Computed values

PBEsol run on FeAs4 [#12], (001) slab, 13.9 Å film finished: electronic density of states near the Fermi level (within about 0.2 eV) = 0.419 states/eV per atom